gas-phase dissociative ionization e⁻ + TiPh(OMe)3 → TiPh(OMe)2 + OCH3⁺ (rearranged) + 2 e⁻ by r2SCAN-D4//ωB97X-D3(BJ) (remark: not checked against measurements) → 0 K thermochemical limit for the reaction 11.79 eV